First-principles data

With DD-RSH-CAM, we obtain for the point defect H_{i} in O6Sr3W [No. 148] a (+1/0) level relative to the valence band maximum of 4.78 eV, a donor ionization energy (+1/0) of 1.58 eV, an acceptor ionization energy (0/−1) of 5.31 eV and a (0/−1) level's depth below the conduction band minimum of 1.06 eV.

With r²SCAN+rVV10, we obtain for a neutral H vacancy in C4H4O2N2 [P-1] (site 2i at 0.47 0.54 0.75, H-rich) an energy of formation of 2.2 eV.